First-principles data

optB88-vdW//r2SCAN+rVV10 gives the reaction [Cl]* + Hf(NMe2)4 → NMe2* + [Cl]Hf(NMe2)3 (Hf(NMe2)4 = tetrakis(dimethylamido)hafnium) at a full inhibitor layer of trichloro(propyl)silane (bound by Si(nPr)Cl3 → SiC3H7* + 3 Cl*; 1.3 per nm²) on bare W(110) (1.48 nm² cell) (remark: not checked against measurements; from a constrained structure, not a true saddle) a transition-state energy (relative to the separated reactants) of -0.90 eV and an activation barrier (from the adsorbed state) of 0.55 eV.